Relaxed structures from a DFT study of Au on Al's site in ScAl7N8 (Cm)

They can include metastable forms and reference structures, such as a clean host or a free molecule. Learned potentials proposed many of the starting structures, and made any amorphous part.

A periodic cell (Al27AuN32Sc4, charge -4), relaxed in r2SCAN with forces of up to 0.12 eV/Å left:
64
Lattice="-5.0116 6.3218 5.4805 5.0116 6.3218 -5.4805 -5.0257 6.3218 -5.484" pbc="T T T"
Al 0.036 11.033 -8.166
N -0.658 9.476 -7.429
Al -2.517 9.465 -7.321
Al -2.467 12.633 -7.262
N -0.549 12.633 -7.279
Sc -0.001 9.312 -5.484
Al -4.922 9.377 -5.495
N -3.01 9.445 -5.485
N -3.009 15.822 -5.484
Al -4.922 15.887 -5.492
N 2.556 6.31 -5.408
N 2.085 9.448 -5.439
N -2.982 12.634 -5.446
Sc -5.108 12.632 -5.219
N -5.549 10.755 -4.585
Al -2.458 11.042 -4.554
N -0.574 11.108 -4.571
Al -2.458 14.224 -4.553
N -5.551 14.508 -4.583
Al -2.508 7.845 -4.514
Al 2.64 7.908 -4.495
N -5.502 7.977 -4.434
N -5.502 17.289 -4.433
N -0.709 7.925 -4.276
N -6 12.632 -3.068
N -3.068 11.007 -2.757
Al -0.006 11.063 -2.793
N -3.068 14.257 -2.757
N 1.942 4.753 -2.691
Al -4.976 7.91 -2.685
N 1.944 7.87 -2.691
Al -5.018 11.073 -2.744
Al -5.018 14.191 -2.738
N -3.088 4.732 -2.649
Al 0.021 4.754 -2.636
N -3.09 7.892 -2.649
Al 0.022 7.87 -2.637
N -0.658 12.632 -2.068
N -5.668 9.469 -1.949
Al -7.444 12.633 -1.898
Al -2.435 3.138 -1.791
N -0.531 3.098 -1.802
Al -2.471 6.312 -1.78
N -0.592 6.312 -1.786
Al -7.528 9.481 -1.84
Al -2.433 9.483 -1.791
N -0.529 9.526 -1.798
Al -2.597 12.633 -1.8
Au -5.016 12.634 -0.427
Al -4.96 6.312 0.031
N -2.928 9.496 0.041
Sc -5.013 9.63 -0.003
N -8.047 12.634 -0.037
Sc -0.175 12.633 -0.049
N -3.013 6.311 0.051
N -5.586 7.837 0.912
Al -2.369 4.73 1.018
Al -2.371 7.894 1.017
Al -2.37 11.035 0.987
Al -7.52 11.101 0.967
N -5.719 11.023 1.203
Al -5.017 7.88 2.69
N -3.146 4.685 2.763
N -3.146 7.938 2.763

A periodic cell (Al27AuN32Sc4, charge -3, atomic moments summing to 0.6 μB), relaxed in r2SCAN with forces of up to 0.11 eV/Å left:
64
Lattice="-5.0116 6.3218 5.4805 5.0116 6.3218 -5.4805 -5.0257 6.3218 -5.484" pbc="T T T"
Al 0.027 11.029 -8.165
N -0.664 9.465 -7.428
Al -2.529 9.463 -7.33
Al -2.458 12.634 -7.297
N -0.549 12.633 -7.293
Al -2.528 15.804 -7.328
Sc 0.005 9.311 -5.49
Al -4.964 9.439 -5.471
N 2.093 9.442 -5.466
N -3.05 9.473 -5.494
N -2.956 12.633 -5.473
Al -4.964 15.827 -5.471
N -3.05 15.793 -5.494
N 2.633 6.312 -5.431
Sc -5.042 12.633 -5.354
N -5.603 10.873 -4.553
Al -2.439 11.041 -4.566
N -0.564 11.107 -4.572
Al -2.439 14.225 -4.566
N -5.604 14.394 -4.553
Al -2.552 7.861 -4.525
Al 2.64 7.906 -4.514
N -5.502 8.016 -4.435
N -5.502 17.251 -4.435
N -0.76 7.964 -4.282
Al -4.997 11.026 -2.765
N -3.064 11.017 -2.765
Al 0.004 11.054 -2.794
Al -4.998 14.241 -2.766
N -3.064 14.249 -2.765
N -3.103 4.727 -2.652
Al 0.022 4.745 -2.672
N 1.941 4.75 -2.716
Al -4.985 7.915 -2.685
N -3.103 7.895 -2.652
Al 0.022 7.877 -2.673
N 1.941 7.874 -2.716
N -5.797 12.634 -2.462
N -0.617 12.633 -2.071
N -5.674 9.479 -1.948
Al -7.532 12.634 -1.888
Al -2.429 3.141 -1.814
N -0.526 3.113 -1.795
Al -2.485 6.311 -1.803
N -0.596 6.311 -1.835
Al -2.428 9.481 -1.815
N -0.525 9.51 -1.795
Al -2.542 12.633 -1.818
Au -4.886 12.631 -0.175
Al -4.972 6.311 0.022
N -3.015 6.311 0.045
N -2.918 9.503 0.014
Sc -5.006 9.633 -0.009
N -8.045 12.633 -0.039
Sc -0.169 12.633 -0.041
N -5.576 7.837 0.908
Al -2.447 4.693 0.953
Al -2.447 7.93 0.953
Al -2.372 11.039 0.966
Al -7.564 11.084 0.956
N -5.772 10.979 1.199
N -3.129 4.698 2.728
Al -5.008 7.89 2.687
N -3.129 7.925 2.727

A periodic cell (Al27AuN32Sc4, charge -1, atomic moments summing to 0.7 μB), relaxed in r2SCAN with forces of up to 0.10 eV/Å left:
64
Lattice="-5.0116 6.3218 5.4805 5.0116 6.3218 -5.4805 -5.0257 6.3218 -5.484" pbc="T T T"
Al 0.026 11.031 -8.179
N -0.642 9.459 -7.418
Al -2.518 9.465 -7.33
Al -2.448 12.633 -7.307
N -0.543 12.633 -7.302
Sc -0.018 9.383 -5.479
N 2.063 9.442 -5.476
Al -4.973 9.46 -5.47
N -3.042 9.476 -5.483
N -2.946 12.633 -5.481
Al -4.972 15.806 -5.47
N -3.041 15.791 -5.482
Sc -5.023 12.633 -5.425
Al -2.453 11.054 -4.559
Al -2.453 14.212 -4.559
Al -2.573 7.855 -4.527
Al 2.625 7.915 -4.52
N -5.533 8.018 -4.456
N -5.619 10.919 -4.544
N -0.574 11.115 -4.544
N -5.618 14.347 -4.545
N -5.532 17.249 -4.456
N -0.735 7.886 -4.325
Al -4.997 11.02 -2.79
Al 0.038 11.055 -2.779
Al -4.997 14.247 -2.79
N -3.1 4.72 -2.675
N 1.943 4.747 -2.726
Al 0.031 4.751 -2.669
Al -4.985 7.914 -2.698
N -3.1 7.902 -2.676
Al 0.031 7.871 -2.67
N 1.943 7.876 -2.726
N -3.075 11.035 -2.749
N -3.075 14.231 -2.749
N -5.662 12.633 -2.175
N -0.58 12.633 -2.047
N -0.612 6.311 -1.869
N -5.653 9.486 -1.937
Al -7.506 12.633 -1.861
Al -2.457 12.633 -1.884
Al -2.44 3.141 -1.82
N -0.527 3.125 -1.813
Al -2.501 6.311 -1.817
Al -7.529 9.48 -1.849
Al -2.44 9.481 -1.821
N -0.527 9.497 -1.813
Au -4.878 12.633 -0.074
Al -4.983 6.311 0.017
N -3.034 6.312 0.029
N -2.948 9.502 0.004
Sc -5.029 9.561 0.002
N -8.059 12.633 -0.032
N -2.546 12.633 0
Sc -0.151 12.633 -0.032
Al -2.468 4.701 0.932
N -5.585 7.829 0.936
Al -2.468 7.922 0.932
Al -2.386 11.029 0.96
Al -7.584 11.09 0.954
N -5.746 11.058 1.156
N -3.089 4.716 2.73
Al -4.974 7.889 2.701
N -3.089 7.907 2.73

A periodic cell (Al27AuN32Sc4, charge +1, atomic moments summing to 0.7 μB), relaxed in r2SCAN with forces of up to 0.11 eV/Å left:
64
Lattice="-5.0116 6.3218 5.4805 5.0116 6.3218 -5.4805 -5.0257 6.3218 -5.484" pbc="T T T"
Al -0.014 11.06 -8.213
N -0.643 9.473 -7.443
Al -2.52 9.46 -7.333
Al -2.443 12.632 -7.287
N -0.542 12.631 -7.288
Al -2.52 15.803 -7.334
Al -5.009 9.417 -5.475
N -3.048 9.448 -5.472
N 2.05 9.444 -5.486
Sc -0.009 9.452 -5.499
N -2.981 12.631 -5.479
Al -5.009 15.845 -5.474
N -3.048 15.814 -5.473
Sc -5.058 12.63 -5.408
Al -2.47 11.065 -4.562
Al -2.469 14.198 -4.562
N -5.608 7.888 -4.532
Al -2.464 7.948 -4.463
Al 2.523 7.885 -4.54
N -5.63 10.881 -4.547
N -0.59 11.138 -4.515
N -5.63 14.38 -4.547
N -5.607 17.374 -4.531
N -0.626 7.94 -4.281
Al -4.958 10.96 -2.828
N -3.065 11.02 -2.753
Al -0.003 11.06 -2.75
N -3.065 14.242 -2.753
Al -4.958 14.302 -2.827
N -3.119 4.724 -2.703
N 1.961 4.749 -2.709
Al -5.027 7.88 -2.733
N -3.12 7.895 -2.705
N 1.961 7.871 -2.709
Al 0.073 4.745 -2.604
Al 0.072 7.873 -2.605
N -5.572 12.631 -2.246
N -5.654 9.467 -1.963
Al -7.442 12.632 -2.003
N -0.621 6.309 -1.865
Al -2.531 12.631 -1.879
N -0.633 12.631 -1.899
Al -2.445 3.144 -1.821
N -0.534 3.127 -1.81
Al -2.513 6.31 -1.819
Al -2.444 9.473 -1.822
N -0.533 9.491 -1.809
N -7.619 12.63 -0.051
Au -5.268 12.63 -0.147
Al -4.977 6.309 0.024
N -3.028 6.31 0.03
Sc -5.021 9.488 -0.018
N -2.962 9.497 -0.007
Sc -9.838 12.631 -0.049
N -3.105 12.63 -0.034
Al -2.48 4.689 0.923
Al -2.481 7.932 0.922
Al -2.488 11.055 0.941
N -5.601 7.802 0.965
Al -7.476 10.991 1.018
N -5.637 10.999 1.201
N -3.108 4.731 2.736
Al -5.014 7.88 2.73
N -3.108 7.889 2.736

A periodic cell (Al27AuN32Sc4, charge +1, atomic moments summing to 2.3 μB), relaxed in r2SCAN with forces of up to 0.17 eV/Å left:
64
Lattice="-5.0116 6.3218 5.4805 5.0116 6.3218 -5.4805 -5.0257 6.3218 -5.484" pbc="T T T"
Al 0.014 11.042 -8.197
N -0.642 9.468 -7.423
Al -2.523 9.463 -7.331
Al -2.445 12.631 -7.306
N -0.539 12.631 -7.303
Al -2.523 15.8 -7.331
Al -4.99 9.461 -5.475
N -3.047 9.474 -5.48
Sc -0.012 9.467 -5.492
N 2.055 9.453 -5.484
Sc -5.041 12.631 -5.459
N -2.969 12.632 -5.491
Al -4.99 15.801 -5.474
N -3.048 15.788 -5.48
Al -2.47 11.066 -4.559
Al -2.47 14.196 -4.559
Al -2.566 7.888 -4.525
Al 2.595 7.934 -4.518
N -5.567 7.982 -4.489
N -5.626 10.931 -4.53
N -0.59 11.139 -4.519
N -5.625 14.331 -4.53
N -5.567 17.281 -4.489
N -0.691 7.901 -4.36
Al -4.978 10.977 -2.8
Al 0.022 11.058 -2.761
Al -4.977 14.285 -2.799
N -3.098 4.716 -2.703
Al 0.054 4.742 -2.656
N 1.945 4.743 -2.728
Al -4.998 7.898 -2.717
N -3.099 7.903 -2.704
Al 0.053 7.877 -2.657
N 1.945 7.876 -2.728
N -3.08 11.034 -2.742
N -3.079 14.228 -2.742
N -5.621 12.631 -2.108
N -0.604 12.631 -1.974
N -0.619 6.31 -1.911
N -5.653 9.472 -1.942
Al -7.528 12.631 -1.883
Al -2.476 12.631 -1.903
Al -2.445 3.145 -1.826
N -0.531 3.133 -1.821
Al -2.51 6.31 -1.834
Al -2.444 9.473 -1.827
N -0.53 9.485 -1.821
Au -5.019 12.63 -0.054
Al -4.981 6.309 0.016
N -3.032 6.309 0.015
Sc -5.023 9.473 -0.011
N -2.956 9.487 -0.004
N -7.954 12.631 -0.026
N -2.781 12.631 0.001
Sc -0.007 12.631 -0.026
Al -2.48 4.708 0.928
Al -2.479 7.91 0.928
N -5.601 7.802 0.961
Al -2.416 11.006 0.962
Al -7.577 11.052 0.956
N -5.702 11.039 1.121
N -3.092 4.727 2.735
Al -4.989 7.882 2.72
N -3.092 7.891 2.735

A periodic cell (Al27AuN32Sc4, charge +3, atomic moments summing to 0.8 μB), relaxed in r2SCAN with forces of up to 0.15 eV/Å left:
64
Lattice="-5.0116 6.3218 5.4805 5.0116 6.3218 -5.4805 -5.0257 6.3218 -5.484" pbc="T T T"
Al -0.016 11.079 -8.211
N -0.623 9.489 -7.423
Al -2.505 9.475 -7.335
Al -2.423 12.651 -7.287
N -0.528 12.652 -7.291
Al -4.998 9.451 -5.474
N -3.031 9.472 -5.474
Sc -0.022 9.481 -5.483
N 2.036 9.467 -5.486
N -3.004 12.652 -5.492
N -3.031 15.831 -5.474
Al -4.998 15.853 -5.474
Al -2.471 11.098 -4.568
Al -2.472 14.205 -4.567
N -5.602 7.926 -4.537
Al 2.538 7.92 -4.542
Al -2.522 7.962 -4.466
N -5.627 10.925 -4.534
N -0.585 11.16 -4.521
N -5.626 14.378 -4.535
N -5.602 17.378 -4.537
N -0.638 7.832 -4.288
Al -4.93 10.968 -2.824
N -3.057 11.044 -2.756
Al -0.002 11.086 -2.751
Al -4.93 14.336 -2.824
N -3.057 14.259 -2.755
N -3.12 4.741 -2.709
N 1.982 4.764 -2.715
Al -5.027 7.903 -2.731
N -3.12 7.919 -2.709
N 1.983 7.895 -2.713
Al 0.123 4.755 -2.595
Al 0.123 7.904 -2.594
N -5.564 12.652 -2.153
Al -7.475 12.651 -2.003
N -0.636 6.329 -1.938
Al -7.515 9.506 -1.854
N -5.634 9.493 -1.942
Al -2.529 12.652 -1.889
N -0.638 12.652 -1.901
Al -2.457 3.168 -1.823
N -0.536 3.167 -1.829
Al -2.548 6.33 -1.834
Al -2.456 9.492 -1.823
N -0.535 9.492 -1.829
Sc -9.866 12.652 -0.052
N -7.65 12.652 -0.056
Au -5.314 12.652 -0.12
Al -4.964 6.33 0.015
N -3.007 6.33 0.021
Sc -0.056 6.329 0.037
Sc -5.034 9.5 -0.002
N -2.976 9.514 -0.006
N -3.13 12.653 -0.034
Al -2.49 4.711 0.923
Al -2.49 7.949 0.923
Al -2.474 11.062 0.937
N -5.597 7.821 0.96
Al -7.534 11.019 1.014
N -5.649 11.149 1.192
N -3.104 4.749 2.737
Al -5.014 7.895 2.729
N -3.104 7.91 2.736

A periodic cell (Al27AuN32Sc4, atomic moments summing to 1.5 μB), relaxed in r2SCAN with forces of up to 0.11 eV/Å left:
64
Lattice="-5.0116 6.3218 5.4805 5.0116 6.3218 -5.4805 -5.0257 6.3218 -5.484" pbc="T T T"
Al 0.035 10.961 -8.217
N -0.646 9.421 -7.437
Al -2.517 9.476 -7.346
Al -2.476 12.594 -7.279
Al -2.586 15.829 -7.33
N -0.595 12.316 -7.101
N -2.944 6.333 -5.486
Al 0.034 6.319 -5.476
N 1.979 6.326 -5.465
N -3.019 9.501 -5.479
Sc -0.042 9.524 -5.5
N 2.021 9.52 -5.497
Al -4.964 9.562 -5.514
N -2.982 12.65 -5.46
N -3.044 15.808 -5.461
Sc -5.023 6.354 -5.44
Al -4.99 15.814 -5.44
N -5.685 8.108 -4.671
Al -2.429 7.9 -4.58
Al 2.491 7.948 -4.559
N -0.55 7.819 -4.517
N -5.602 11.012 -4.524
Al -2.47 11.091 -4.523
Al -2.471 14.211 -4.534
N -5.611 14.328 -4.496
N -5.613 17.297 -4.486
N -0.605 11.143 -4.416
Al 0.026 4.753 -2.771
Al -4.973 11.111 -2.778
N -3.073 4.721 -2.741
N 1.923 4.741 -2.739
N -2.846 7.917 -2.731
Al 0.027 7.882 -2.744
N 1.95 7.875 -2.716
N -3.076 11.059 -2.714
Al 0.027 11.095 -2.693
Al -4.98 14.224 -2.745
N -3.073 14.237 -2.724
Au -5.071 7.766 -2.649
N -0.612 6.308 -1.963
N -0.528 3.182 -1.854
N -5.744 9.679 -1.941
N -0.619 12.656 -1.897
Al -2.44 3.163 -1.829
Al -2.49 6.289 -1.832
Al -2.401 9.518 -1.81
N -0.49 9.485 -1.803
Al -7.462 12.651 -1.835
N -5.546 12.66 -1.834
Al -2.499 12.655 -1.83
N -3.023 6.329 0.02
Sc -0.015 6.355 -0.024
Sc -5.024 9.455 -0.045
N -2.949 9.488 -0.008
Al -4.968 6.281 0.11
Al -2.462 4.736 0.944
Al -2.464 7.925 0.945
Al -7.469 11.08 0.93
Al -2.47 11.053 0.941
N -5.603 7.802 0.997
N -5.588 11.143 0.95
N -3.094 4.78 2.748
Al -4.99 7.891 2.757
N -3.086 7.888 2.75

A periodic cell (Al27AuN32Sc4, charge +2), relaxed in r2SCAN with forces of up to 0.15 eV/Å left:
64
Lattice="-5.0116 6.3218 5.4805 5.0116 6.3218 -5.4805 -5.0257 6.3218 -5.484" pbc="T T T"
Al 0.07 10.918 -8.247
N -0.639 9.425 -7.431
Al -2.513 9.457 -7.344
Al -2.498 12.57 -7.284
Al -2.607 15.827 -7.345
N -0.519 12.375 -7.139
Sc -5.037 6.349 -5.462
Al 0.039 6.308 -5.469
N 2.002 6.328 -5.465
N -3.011 9.487 -5.474
Sc -0.038 9.497 -5.494
N 2.034 9.505 -5.498
Al -4.938 9.593 -5.523
N -2.947 12.636 -5.477
Al -4.983 15.804 -5.454
N -3.016 15.797 -5.483
Al -2.448 7.876 -4.601
Al 2.468 7.946 -4.567
N -5.668 8.157 -4.596
N -0.573 7.798 -4.501
N -5.59 11.025 -4.539
Al -2.454 11.077 -4.529
Al -2.459 14.202 -4.536
N -5.602 14.329 -4.496
N -5.599 17.296 -4.501
N -0.59 11.137 -4.442
Al 0.029 4.734 -2.77
Al -4.946 11.131 -2.812
N -3.059 4.691 -2.745
N 1.939 4.73 -2.734
Au -5.132 7.766 -2.663
N -2.986 7.852 -2.713
Al 0.035 7.862 -2.745
N 1.987 7.858 -2.719
N -3.065 11.04 -2.722
Al 0.026 11.079 -2.706
Al -4.974 14.214 -2.747
N -3.07 14.22 -2.733
N -0.62 6.3 -1.969
N -5.723 9.624 -2.043
N -0.611 12.643 -1.907
Al -2.43 3.134 -1.832
N -0.516 3.158 -1.84
Al -2.486 6.23 -1.809
Al -2.416 9.511 -1.798
N -0.506 9.458 -1.82
Al -7.468 12.64 -1.837
N -5.544 12.633 -1.825
Al -2.493 12.642 -1.842
N -3.008 6.316 0.024
Sc -0.001 6.368 -0.03
Sc -5.036 9.46 -0.05
N -2.965 9.479 -0.008
N -7.98 12.637 -0.009
Al -4.925 6.28 0.145
Al -2.451 4.728 0.942
Al -2.457 7.92 0.948
Al -2.467 11.04 0.937
Al -7.466 11.072 0.924
N -5.583 7.808 0.988
N -5.579 11.128 0.95
N -3.09 4.763 2.743
N -3.074 7.877 2.75
Al -4.971 7.881 2.752

A periodic cell (Al27AuN32Sc4, charge +2, atomic moments summing to 1.6 μB), relaxed in r2SCAN with forces of up to 0.20 eV/Å left:
64
Lattice="-5.0116 6.3218 5.4805 5.0116 6.3218 -5.4805 -5.0257 6.3218 -5.484" pbc="T T T"
Al 0.057 10.957 -8.243
N -0.644 9.456 -7.428
Al -2.517 9.472 -7.345
Al -2.503 12.593 -7.274
Al -2.62 15.838 -7.314
N -0.542 12.416 -7.147
Al 0.029 6.318 -5.466
N 1.985 6.326 -5.465
N -3.012 9.492 -5.474
Sc -0.035 9.503 -5.493
N 2.043 9.501 -5.49
Al -4.93 9.581 -5.535
N -2.974 12.643 -5.467
N -3.041 15.806 -5.463
Al -4.994 15.81 -5.443
Al -2.437 7.882 -4.606
Al 2.457 7.93 -4.566
N -5.677 8.119 -4.649
N -0.566 7.811 -4.493
N -5.597 10.985 -4.504
Al -2.465 11.085 -4.528
N -0.596 11.146 -4.454
Al -2.473 14.211 -4.53
N -5.607 14.333 -4.488
N -5.609 17.31 -4.497
Al 0.026 4.757 -2.76
Al -4.947 11.14 -2.772
N -3.069 4.71 -2.736
N 1.934 4.748 -2.728
Au -5.097 7.823 -2.71
N -2.976 7.877 -2.73
Al 0.038 7.876 -2.735
N 1.988 7.874 -2.714
N -3.069 11.05 -2.717
Al 0.019 11.088 -2.714
Al -4.975 14.237 -2.739
N -3.073 14.234 -2.724
N -0.624 6.321 -1.95
N -5.744 9.658 -1.949
N -0.62 12.65 -1.922
Al -2.433 3.149 -1.832
N -0.52 3.179 -1.846
Al -2.493 6.247 -1.808
Al -2.413 9.527 -1.793
N -0.506 9.472 -1.817
Al -7.465 12.652 -1.838
N -5.545 12.662 -1.824
Al -2.499 12.655 -1.838
Sc 0.002 0.012 -0.005
N -3.012 6.32 0.03
Sc -0.026 6.353 -0.002
Sc -5.024 9.479 -0.007
N -2.956 9.485 -0.002
N -7.969 12.644 -0.011
Al -4.941 6.301 0.134
Al -7.474 11.079 0.933
Al -2.47 11.053 0.943
Al -2.461 4.724 0.954
N -5.599 7.815 0.99
Al -2.46 7.925 0.954
N -5.591 11.15 0.967
N -3.093 4.77 2.751
Al -4.98 7.893 2.751
N -3.081 7.889 2.753

A periodic cell (Al27AuN32Sc4, charge +4), relaxed in r2SCAN with forces of up to 0.19 eV/Å left:
64
Lattice="-5.0116 6.3218 5.4805 5.0116 6.3218 -5.4805 -5.0257 6.3218 -5.484" pbc="T T T"
Al 0.068 10.925 -8.281
N -0.643 9.499 -7.408
Al -2.518 9.496 -7.338
Al -2.874 12.641 -7.302
Al -3.24 15.822 -7.303
N -0.635 12.491 -7.119
N 1.984 6.341 -5.475
Sc -5.026 6.384 -5.476
N -2.944 6.35 -5.487
N -3.034 9.507 -5.467
Sc -0.005 9.54 -5.487
N 2.032 9.551 -5.499
N -3.03 12.673 -5.455
N -3.03 15.824 -5.455
Al -5.004 15.85 -5.343
N -0.507 7.806 -4.582
Al -2.348 7.901 -4.643
Al 2.431 7.958 -4.561
Al -2.468 11.103 -4.563
N -5.589 10.993 -4.454
Al -2.481 14.233 -4.522
N -5.628 14.365 -4.462
N -5.633 17.361 -4.478
N -0.608 11.191 -4.446
Au -4.58 8.242 -3.097
Al -4.802 11.377 -2.891
Al 0.022 4.713 -2.832
N 1.922 4.745 -2.752
Al -0.084 7.858 -2.803
N -3.086 4.792 -2.745
N 1.857 7.9 -2.747
N -2.61 7.984 -2.697
N -3.007 11.086 -2.697
Al 0.015 11.204 -2.72
Al -4.988 14.282 -2.715
N -3.087 14.277 -2.724
N -0.536 6.275 -1.966
N -0.547 3.224 -1.858
N -0.61 12.727 -1.92
Al -2.45 3.199 -1.826
Al -2.415 6.298 -1.827
N -0.317 9.54 -1.78
Al -2.283 9.579 -1.762
Al -7.468 12.664 -1.83
N -5.542 12.651 -1.832
Al -2.47 12.733 -1.807
N -5.592 7.386 -1.683
Sc -5.073 9.424 -0.193
Al 0.035 3.265 -0.074
N -2.987 6.351 0.02
Sc -0.09 6.381 0.009
N -2.99 9.516 -0.028
Al -4.94 12.617 -0.01
Al -4.855 6.345 0.319
N -0.734 1.81 0.801
Al -7.457 11.11 0.908
N -5.569 11.074 0.873
Al -2.495 11.085 0.929
Al -2.45 4.72 0.972
N -5.579 7.889 1.001
Al -2.477 7.984 0.965
N -3.082 4.788 2.754
N -3.073 7.911 2.761
Al -4.967 7.969 2.775

A periodic cell (Al27AuN32Sc4, charge -2), relaxed in r2SCAN with forces of up to 0.18 eV/Å left:
64
Lattice="-5.0116 6.3218 5.4805 5.0116 6.3218 -5.4805 -5.0257 6.3218 -5.484" pbc="T T T"
Al 0.012 11.017 -8.204
N -0.652 9.43 -7.45
Al -2.522 9.492 -7.348
Al -2.49 12.631 -7.289
Al -2.582 15.83 -7.315
N -0.688 12.28 -7.08
N -2.916 6.348 -5.489
N 1.95 6.314 -5.467
Al -4.996 9.514 -5.484
N -3.027 9.51 -5.482
N 2.006 9.535 -5.498
Sc -0.047 9.554 -5.513
Sc -5.013 6.374 -5.404
N -3.013 12.661 -5.444
Al -5.002 15.829 -5.426
N -3.076 15.814 -5.432
N -0.509 7.837 -4.559
Al -2.399 7.916 -4.57
Al 2.488 7.942 -4.543
N -5.614 10.99 -4.506
Al -2.484 11.102 -4.514
Al -2.488 14.22 -4.529
N -5.622 14.329 -4.496
N -5.631 17.301 -4.473
N -0.618 11.161 -4.407
Al 0.024 4.756 -2.767
N -3.079 4.739 -2.735
N 1.907 4.745 -2.743
Al -0.045 7.902 -2.74
N 1.891 7.895 -2.712
N -2.626 7.971 -2.75
Al -5.001 11.075 -2.742
N -3.087 11.074 -2.703
Al 0.027 11.117 -2.687
Al -4.987 14.236 -2.746
N -3.08 14.249 -2.711
Au -4.854 7.772 -2.599
N -0.538 3.189 -1.855
Al -2.494 6.346 -1.861
N -0.591 6.291 -1.941
N -5.793 9.727 -1.851
N -5.548 12.68 -1.852
N -0.624 12.666 -1.888
Al -2.447 3.183 -1.822
Al -2.382 9.526 -1.811
N -0.467 9.535 -1.778
Al -7.457 12.655 -1.837
Al -2.501 12.663 -1.815
Sc -5.024 9.447 -0.065
N -3.023 6.335 0.016
Sc -0.034 6.337 -0.007
N -2.933 9.5 -0.005
Al -4.988 12.638 -0.007
Al -4.996 6.304 0.066
N -0.711 1.735 0.763
Al -2.473 4.74 0.947
Al -2.473 7.934 0.938
Al -7.468 11.087 0.931
Al -2.478 11.063 0.945
N -5.627 7.799 1.007
N -5.596 11.151 0.961
N -3.104 4.798 2.743
N -3.097 7.898 2.748
Al -5.007 7.894 2.761

A periodic cell (Al27AuN32Sc4, charge -4), relaxed in r2SCAN with forces of up to 0.23 eV/Å left:
64
Lattice="-5.0116 6.3218 5.4805 5.0116 6.3218 -5.4805 -5.0257 6.3218 -5.484" pbc="T T T"
Al -0.024 11.044 -8.163
N -0.587 9.289 -7.568
Al -2.412 9.605 -7.347
Al -2.323 12.644 -7.294
Al -2.546 15.826 -7.329
N -0.974 11.5 -6.621
Sc -0.118 9.701 -5.601
Al 0.027 6.349 -5.506
N 1.956 6.337 -5.481
N -2.914 6.373 -5.48
Al -4.983 9.536 -5.493
N -3.027 9.532 -5.5
N 1.981 9.572 -5.512
Al -0.009 12.617 -5.457
N -3.027 12.745 -5.457
Al -4.993 15.814 -5.414
N -3.052 15.832 -5.439
Sc -5.012 6.401 -5.284
N -5.748 8.113 -4.686
N -0.511 7.887 -4.609
Al -2.39 7.964 -4.581
Al 2.462 7.987 -4.554
Al -2.367 11.165 -4.622
N -5.615 11.013 -4.523
Al -2.467 14.24 -4.524
N -5.609 14.283 -4.546
N -5.648 17.271 -4.475
N -0.547 11.194 -4.229
N -3.084 4.73 -2.754
Al 0.013 4.788 -2.797
N 1.886 4.791 -2.793
Al -0.073 7.936 -2.78
N -2.705 8.029 -2.787
Al -4.972 11.061 -2.771
Al -4.936 14.144 -2.803
N 1.852 7.934 -2.735
N -3.061 11.107 -2.745
N -3.038 14.236 -2.717
Al 0.079 11.135 -2.576
Au -5.093 7.507 -2.473
N -0.668 6.318 -2.005
N -0.539 3.221 -1.86
Al -2.602 6.396 -1.895
N -5.744 9.688 -1.895
N -5.533 12.638 -1.866
Al -2.459 3.197 -1.822
Al -2.385 9.552 -1.849
Al -7.439 12.694 -1.829
Al -2.456 12.663 -1.822
N -0.576 12.7 -1.792
N -0.471 9.536 -1.744
Sc -0.026 6.325 -0.093
Sc -5.026 9.41 -0.089
N -3.022 6.343 0.022
N -2.943 9.5 -0.029
Al -2.464 7.936 0.935
Al -7.459 11.105 0.928
Al -2.49 11.069 0.921
N -5.589 11.155 0.919
Al -2.487 4.758 0.951
N -5.618 7.805 1.048
N -3.058 4.816 2.783
Al -4.976 7.91 2.79
N -3.072 7.939 2.754

A periodic cell (Al27AuN32Sc4, charge -3, atomic moments summing to 0.6 μB), relaxed in r2SCAN with forces of up to 0.10 eV/Å left:
64
Lattice="-5.0116 6.3218 5.4805 5.0116 6.3218 -5.4805 -5.0257 6.3218 -5.484" pbc="T T T"
Al 0.016 11.027 -8.206
N -0.64 9.395 -7.496
Al -2.502 9.506 -7.364
Al -2.52 12.612 -7.276
Al -2.614 15.814 -7.319
N -0.786 12.078 -6.961
Sc -0.068 9.629 -5.556
N 1.956 6.31 -5.472
N -2.896 6.356 -5.491
Al -4.996 9.512 -5.482
N -3.017 9.522 -5.495
N 1.993 9.551 -5.502
N -3.047 12.674 -5.424
Al -4.989 15.838 -5.41
N -3.065 15.815 -5.421
Sc -5 6.396 -5.342
Al -2.355 7.935 -4.597
N -0.457 7.865 -4.645
Al 2.439 7.949 -4.532
N -5.611 10.983 -4.506
Al -2.472 11.121 -4.514
Al -2.492 14.219 -4.522
N -5.618 14.328 -4.506
N -5.636 17.304 -4.469
N -0.614 11.185 -4.347
Al 0.011 4.747 -2.781
N 1.887 4.735 -2.763
Al -0.193 7.912 -2.756
N -2.362 8.018 -2.78
Al -4.975 14.21 -2.758
N -3.071 4.722 -2.746
N 1.835 7.883 -2.705
Al -5.002 11.056 -2.748
N -3.087 11.08 -2.696
Al 0.043 11.138 -2.652
N -3.072 14.242 -2.704
Au -4.881 7.749 -2.599
N -0.536 3.182 -1.85
N -0.62 6.25 -1.944
Al -2.57 6.39 -1.888
N -5.819 9.713 -1.868
N -5.544 12.659 -1.87
Al -2.444 3.183 -1.818
Al -2.351 9.549 -1.808
Al -7.449 12.657 -1.839
Al -2.482 12.665 -1.808
N -0.605 12.686 -1.847
N -0.433 9.583 -1.736
Sc -5.016 9.409 -0.1
N -3.012 6.333 0.035
Sc -0.063 6.331 -0.028
N -2.923 9.502 -0.007
Al -4.975 12.634 -0.03
Al -4.992 6.319 0.06
N -0.748 1.755 0.781
Al -2.466 7.935 0.935
Al -7.451 11.088 0.928
N -5.582 11.14 0.936
Al -2.48 11.063 0.941
Al -2.47 4.739 0.953
N -5.635 7.803 1.026
N -3.095 4.804 2.749
N -3.092 7.9 2.746
Al -5.001 7.896 2.771
